r²SCAN+U run on HoCu3CrTi3O12 [P2/c] (remark: 4f moments left out) finished: maximum atomic magnetic moment μ_max = 2.34 μB, magnetic polarization J = 0.00 T, min(E_non-FM) − E_FM = -52 meV per magnetic atom
DD-RSH-CAM with spin-orbit coupling run on wakefieldite (yttrium orthovanadate) finished: computed E_gap = 6.11 eV; vs lab value: optical gap 4.0 eV (absorption edge, approximate)
revTPSS run on Y2Rh2O7 [Fd-3m] finished: mass per unit volume = 6.32 g/cm³, density of states at the Fermi level = 0.31 per eV per atom
HSE06 run on Zn3In2MoO9 [Cmcm, no. 63] finished: E_form = -1.59 eV per atom
r2SCAN run on Mg2TiO3 [P63/mmc], (10-12) surface finished: γ_surf = 1.62 J/m2
r2SCAN run on Zr3BeB5 [P-6m2, no. 187], (10-12) surface finished: γ_surf = 3.14 J/m2
PBEsol run on Zr3Si2 [P4/mbm, no. 127] finished: atomic volume = 18.2 Å^3/atom
r2SCAN run on Sr2MgSbO6 [Fm-3m, no. 225] finished: bulk modulus B = 132 GPa